DFT results

With DFT (PBEsol), we obtain for MgHfIrGa (F-43m) (remark: doubtful) a static dielectric constant of 34.1. With DFT (PBEsol), we obtain for TaPd2P2 (P-3m1) a formation energy of -0.52 eV per atom. Calculations on CsRbLa2O4 (P-6m2) with DFT (LDA) yield a calculated band gap of 3.00 eV. With DFT (PBEsol), we obtain for rhombohedral Hg2Zn3SeTe4 (R3m) (cell parameters taken from Cd2Zn3SeTe4) a calculated band gap of 0.00 eV. Calculations on orthorhombic NbRuPtPd (Pmmm) with DFT (PBEsol) (remark: doubtful: differences from other cells or methods may come from unequal k-meshes, smearings or other settings; without LO-TO splitting) yield a highest zone-center phonon of 216 cm⁻¹. Calculations on orthorhombic LaNi2Si (Pmmn) with hybrid DFT (HSE06) (remark: without LO-TO splitting) yield a highest zone-center phonon of 349 cm⁻¹. Calculations on tetragonal InLa2Zn3Al4 (P-4m2) with hybrid DFT (HSE06) yield a bulk modulus of 72 GPa. With DFT (PBEsol), we obtain for orthorhombic WRu (Cmmm) (cell parameters taken from TaRu) a phonon-limited resistivity at 300 K of 20.9 μΩ cm. Calculations on orthorhombic FeSeS (Pmn2_1) with DFT (LDA) yield an electron effective mass of 1.32 electron masses. Calculations on Bi2Te3-type In2Te3 (R-3m) (+4.5% uniaxial strain parallel to [11-20]) with r2SCAN+D3(BJ) yield a lattice constant c of 28.88 Å, a density of 6.506 g/cm³, a mean distance to the nearest neighbour of 2.909 Å, a shortest distance from Te to its first shell of neighbours of 2.866 Å, a longest distance from Te to its first shell of neighbours of 3.206 Å and a mean transverse strain of -1.610 %. As measured, In2Te3 (tetradymite type, R-3m) has a = 4.27, c = 29.65 Å (high-pressure phase). As measured, unstrained In2Te3 (F-43m) has a density of 5.798 g/cm³ (X-ray). Calculations on trigonal PbCdSTe (P3m1) with PET-OMAD-S (machine-learned potential) yield a formation energy of -0.31 eV per atom. Calculations on cubic Cu3AsTe4 (P-43m) (0.5 GPa) with DFT (PBEsol) yield a lowest optical phonon at the zone centre (negative if imaginary) of 42.57 cm⁻¹. With DFT (r2SCAN), we obtain for monoclinic PbCd2ZnSe4 (Pm) an electron effective mass of 0.28 electron masses. With DFT (LDA), we obtain for orthorhombic LiHS (Ama2) a calculated band gap of 3.04 eV. With DFT (PBEsol), we obtain for Ti2PtNiGe2 (R3m) an elastic constant C13 of 104.4 GPa, an elastic constant C33 of 285.9 GPa, an elastic constant C44 of 70.69 GPa, a Poisson's ratio (Hill average) of 0.303, a longitudinal speed of sound in a polycrystal of 5.508 km/s and a transverse speed of sound in a polycrystal of 2.927 km/s. With MACE-MPA-0 (machine-learned potential), we obtain for tetragonal MgY2Cu (P4/mmm) (remark: without LO-TO splitting) a highest zone-center phonon of 210 cm⁻¹. Calculations on tetragonal SrHfCoAs2 (I-4m2) with PET-OMat-S (machine-learned potential) yield a shear modulus (Hill average) of 25.28 GPa, a Young's modulus (Hill average) of 67.05 GPa, an elastic constant C11 of 108.3 GPa, an elastic constant C12 of 52.47 GPa, an elastic constant C13 of 46.85 GPa and an elastic constant C33 of 78.88 GPa. Calculations on monoclinic Na2ZnSnSeTe3 (Cm) with DFT (r2SCAN) yield a formation energy of -0.66 eV per atom. With DFT (PBEsol), we obtain for tetragonal Ta2AuAl (P4/mmm) (remark: doubtful) a resistivity from phonons at 300 K (in the basal plane) of 14.55 μΩ cm. With DFT (r2SCAN), we obtain for monoclinic GeAlGaO4 (Cc) a mean electronic relative permittivity of 3.290 and a long-wavelength refractive index (mean over directions) of 1.814. With AFQMC, we obtain for orthorhombic CsH2As (Amm2) a cohesive energy of 2.431 eV/atom. With r2SCAN+D3(BJ)-ATM, we obtain for tetragonal SrZrO3 (I4/mcm) a static dielectric constant of 42.3. Experiment gives SrZrO3 (Pnma) a static permittivity of 30 (ceramic, at 11 GHz). Calculations on rhombohedral SrGeF6 (R-3m) with DFT (r2SCAN) yield a volume of 12.4 Å³ per atom. Calculations on ScAlN2 (Pmmn) (+3% uniaxial strain along [100], other dimensions held) with DD-RSH-CAM yield a calculated band gap of 2.38 eV.